First-principles data

surface reaction CH$_3$C(C)CHC(CH$_3$)CO_ads → CH$_3$C(C)CHCCH$_3$_ads + CO_ads over Ru(0001) / harmonic transition-state theory on RPBE//rev-vdW-DF2 / log10(k$_f$/s⁻¹) at 200 °C: 4.5 / log10(k$_f$/s⁻¹) at 300 °C: 6.1 / log10(k$_f$/s⁻¹) at 400 °C: 7.2 / 300 °C reverse rate constant per site at unit coverages, log10(k/s⁻¹): 0.0
the reaction CH3CCHCC* → CH3CCH* + C2* on Mo(321) / harmonic transition-state theory on optB88-vdW//rev-vdW-DF2 (remark: the same calculation in rev-vdW-DF2 missed its lab check on barriers; the barrier may be far too high, as the path may not begin at the reactant's lowest pose) / log10(k$_f$/s⁻¹) at 200 °C: 4.6 / log10(k$_f$/s⁻¹) at 300 °C: 6.1 / log10(k$_f$/s⁻¹) at 400 °C: 7.1 / 300 °C reverse rate constant per site at unit coverages, log10(k/s⁻¹): -0.1
Al(Me-amd)(C$_2$H$_5$)(ads) → Al(C$_2$H$_5$)(ads) + Me-amd(ads) on CoAl(110) (Al/Co-terminated), Me-amd: N,N'-dimethylacetamidinate / harmonic transition-state theory on RPBE//rev-vdW-DF2 / log10(k$_f$/s⁻¹) at 200 °C: 8.7 / log10(k$_f$/s⁻¹) at 300 °C: 9.2 / log10(k$_f$/s⁻¹) at 400 °C: 9.6 / 300 °C reverse rate constant per site at unit coverages, log10(k/s⁻¹): 6.9
reaction CHC* → CH* + C* on the Si-terminated tetragonal MoSi$_2$(112) surface / harmonic transition-state theory on r²SCAN+rVV10//rev-vdW-DF2 (remark: the same calculation in rev-vdW-DF2 missed its lab check on barriers; a much lower path may exist) / log10(k$_f$/s⁻¹) at 200 °C: -10.4 / log10(k$_f$/s⁻¹) at 300 °C: -6.3 / log10(k$_f$/s⁻¹) at 400 °C: -3.3